- SrNiAgGe2 (I-4m2): r²SCAN quadrupole coupling size (Ge) 33.6 MHz, highest NQR line (Ge) 5.55 MHz